First-principles data

tetragonal Mo4MnFeB4 (space group P4/m)
functional: SevenNet-l3i5 (machine-learned potential)
ΔEf: -0.45 eV/atom

monoclinic HfTaO4 (space group P21/c)
functional: DFT-PBEsol
remark: doubtful: it includes the strain energy of another functional's geometry
ΔEf: -3.06 eV/atom

Ge5S4Se (space group I4/mmm)
functional: DFT (LDA)
ΔEf: -0.32 eV/atom

orthorhombic Ta2NbGe6 (space group C222)
functional: revPBE
remark: doubtful: it includes the strain energy of another functional's geometry
ΔEf: -0.23 eV/atom

trigonal MoVC2 (space group P-3m1)
functional: DFT-PBE
ΔEf: -0.11 eV/atom

tetragonal Rb2CuBiF6 (space group P4/mmm)
functional: DFT-PBE
ΔEf: -2.31 eV/atom

tetragonal MgScGaC2 (space group P-4m2)
functional: DFT-PBE
ΔEf: 0.50 eV/atom

trigonal Re2S2SeTe (space group P3m1)
functional: PBE+D3(BJ)
ΔEf: -0.19 eV/atom

KSrZrNbO6 (space group P4/nmm)
functional: DFT-PBEsol
ΔEf: -2.98 eV/atom

monoclinic Mg2SnSiN4 (space group C2)
functional: SevenNet-l3i5 (machine-learned potential)
ΔEf: -0.76 eV/atom

orthorhombic TaReMoP3 (space group Amm2)
functional: DFT-r2SCAN
remark: doubtful: it includes the strain energy of another functional's geometry
ΔEf: -0.61 eV/atom

HfGeO4 (space group Cmmm)
functional: DFT-PBE
ΔEf: -2.45 eV/atom

triclinic AgSnF6 (space group P-1)
functional: PET-MAD-S 1.6 (machine-learned potential)
ΔEf: -2.14 eV/atom

hexagonal HfMoN2 (space group P-6m2)
functional: TPSS
remark: doubtful: it includes the strain energy of another functional's geometry
ΔEf: -0.91 eV/atom

SbBN2 (space group P-6m2)
functional: TPSS
remark: doubtful: it includes the strain energy of another functional's geometry
ΔEf: 1.54 eV/atom

orthorhombic WMo3S6Se2 (space group Pmm2)
functional: r2SCAN+rVV10
remark: doubtful: it includes the strain energy of another functional's geometry
ΔEf: -0.96 eV/atom

Li2CuIn (space group Fm-3m)
functional: DFT-PBEsol
ΔEf: -0.12 eV/atom

orthorhombic Zr2W (space group Cmmm)
functional: DFT-PBE
remark: doubtful: it includes the strain energy of another functional's geometry
ΔEf: 0.20 eV/atom

rhombohedral NaLiNb2O6 (space group R3)
functional: DFT-PBEsol
remark: doubtful: it includes the strain energy of another functional's geometry
ΔEf: -2.59 eV/atom

orthorhombic HfTi3Si8 (space group Imm2)
functional: DFT-PBE
ΔEf: -0.55 eV/atom

α-LiGaO2 (space group R-3m)
functional: DFT-PBEsol
ΔEf: -2.08 eV/atom

Na3InF6 (space group P21/c)
functional: DFT-PBEsol
ΔEf: -2.69 eV/atom

BaNbAg2Sb4 (space group P4mm)
functional: PET-OMAD-S (machine-learned potential)
ΔEf: -0.24 eV/atom

hexagonal CaCdSn (space group P-62m)
functional: WC
remark: doubtful: it includes the strain energy of another functional's geometry
ΔEf: -0.56 eV/atom